DFT results

* amorphous InGaZnO4 of low density (4.75 g/cm³), O atom (neighbours Ga at 1.84 Å (which has 5 O), Ga at 1.87 Å (5 O), In at 2.09 Å (4 O)), defect-free, quenched sample 7: LAK ΔSCF on r2SCAN geometries (remark: not checked against measurements; a learned potential made the glass) O 1s binding energy relative to the average for oxygen in the defect-free film 0.19 eV